Computed values

According to DFT-LDA, Pd2CuAu (P3m1) has a DOS near E_F (about ±0.2 eV) of 0.715 states/eV per atom and a ⟨v_F⟩ of 4.348 10⁵ m/s. At the revPBE level, the Ca-Pt compound CaPt₅ (P6/mmm, #191) shows a DOS near E_F (about ±0.2 eV) of 0.632 states/eV per atom. According to GGA-PBE, Y₂C (yttrium carbide) (R3̄m, #166) (+1.5% biaxial strain in the (0001) plane) has a DOS near E_F (about ±0.2 eV) of 0.959 states/eV per atom, a ⟨v_F⟩ of 2.073 10⁵ m/s, a ΔE vs. the undeformed cell of 5.755 meV/atom and an avg. in-plane stress (+ = tension) of 2.604 GPa. At the DFT-LDA level, face-centered cubic Ag (remark: doubtful) shows a DOS near E_F (about ±0.2 eV) of 0.264 states/eV per atom. According to GGA-PBEsol, the Ba-Li compound BaLi (Pm3̄m, #221) has a DOS near E_F (about ±0.2 eV) of 1.325 states/eV per atom, a ⟨v_F⟩ of 3.964 10⁵ m/s, a direction-averaged Drude plasma frequency of 3.926 eV and a direction-averaged ρλ of 13.01 10⁻¹⁶ Ω m². At the GGA-PBE level, LaAuGe (P63mc) (+1.5% biaxial strain in the (0001) plane) (remark: doubtful) shows a DOS near E_F (about ±0.2 eV) of 0.098 states/eV per atom. At the GGA-PBEsol level, NiAs-type LaI shows a DOS near E_F (about ±0.2 eV) of 0.552 states/eV per atom, a ⟨v_F⟩ of 3.931 10⁵ m/s, a G_VRH of 35.85 GPa, a Young's modulus E in the Hill approximation of 87.50 GPa, a single-crystal elastic constant C11 of 83.15 GPa and a single-crystal elastic constant C12 of 28.51 GPa. According to GGA-PBE, the Ti-Ta-Nb compound TiTaNb₂ (Fm3̄m, #225) has a DOS near E_F (about ±0.2 eV) of 1.868 states/eV per atom and a ⟨v_F⟩ of 4.048 10⁵ m/s. According to r²SCAN, D022 Al₃Ti (+2% uniaxial strain along [110]) has a DOS near E_F (about ±0.2 eV) of 0.437 states/eV per atom, a ⟨v_F⟩ of 4.719 10⁵ m/s, a direction-averaged Drude plasma frequency of 4.340 eV, a direction-averaged ρλ of 14.13 10⁻¹⁶ Ω m², a ΔE vs. the undeformed cell of 5.172 meV/atom and an axial stress under uniaxial loading (tensile positive) of 5.161 GPa. At the AM05 level, L12 LaPd3 (Pm-3m) (-3.6% biaxial strain in the (001) plane) shows a DOS near E_F (about ±0.2 eV) of 0.264 states/eV per atom, a ⟨v_F⟩ of 6.939 10⁵ m/s, a ΔE vs. the undeformed cell of 28.56 meV/atom and an avg. in-plane stress (+ = tension) of -8.062 GPa. At the DFT-LDA level, B32 AlLi (+2% uniaxial strain along [110]) shows a DOS near E_F (about ±0.2 eV) of 0.168 states/eV per atom, a ⟨v_F⟩ of 5.712 10⁵ m/s, a ΔE vs. the undeformed cell of 1.677 meV/atom and an axial stress under uniaxial loading (tensile positive) of 1.792 GPa. At the r²SCAN level, the W-Ir-Cu compound WIr₂Cu (P4/mmm, #123) (on the lattice of WIr2Al) shows a DOS near E_F (about ±0.2 eV) of 0.699 states/eV per atom, a ⟨v_F⟩ of 5.803 10⁵ m/s, a direction-averaged Drude plasma frequency of 7.210 eV, an intraband plasma energy for polarisation parallel to the basal plane of 7.667 eV, a Drude plasma energy ħω_p along the c axis of 6.198 eV and a direction-averaged ρλ of 6.359 10⁻¹⁶ Ω m². According to GGA-PBEsol, hcp Sc (P63/mmc) (-1.5% uniaxial strain along [0001]) has a DOS near E_F (about ±0.2 eV) of 1.849 states/eV per atom, a ⟨v_F⟩ of 2.552 10⁵ m/s, a direction-averaged Drude plasma frequency of 4.058 eV, an intraband plasma energy for polarisation parallel to the basal plane of 3.304 eV, a Drude plasma energy ħω_p along the c axis of 5.249 eV and a direction-averaged ρλ of 8.567 10⁻¹⁶ Ω m². According to WC, the Ta-W compound TaW₂ (I4/mmm, #139) has a DOS near E_F (about ±0.2 eV) of 0.374 states/eV per atom and a ⟨v_F⟩ of 8.400 10⁵ m/s. According to GGA-PBE, Ni₂YB₂C (I4/mmm, #139) has a DOS near E_F (about ±0.2 eV) of 0.478 states/eV per atom. According to WC, CsCl-type AgSc has a DOS near E_F (about ±0.2 eV) of 0.856 states/eV per atom and a ⟨v_F⟩ of 4.306 10⁵ m/s.